Calculated properties

a 5-layer stack of MoS2 in AbA BcB CaC AbA CaC stacking, sites lettered from the bottom, anions in capitals / r2SCAN+rVV10 / spacing between the facing atomic planes of layers 1 and 2 (from the bottom): 3.101 Å / spacing between the facing atomic planes of layers 2 and 3 (from the bottom): 3.093 Å / spacing between the facing atomic planes of layers 3 and 4 (from the bottom): 3.093 Å / spacing between the facing atomic planes of layers 4 and 5 (from the bottom): 3.101 Å
multilayer WSe$_2$ with 4 layers ordered AbA, BcB, AbA, BaB from the bottom up, stacking notation starts at the bottom, capitals mark anions / LDA (remark: not checked against measurements) / spacing between the facing atomic planes of layers 1 and 2 (from the bottom): 3.081 Å / spacing between the facing atomic planes of layers 2 and 3 (from the bottom): 3.089 Å / spacing between the facing atomic planes of layers 3 and 4 (from the bottom): 3.065 Å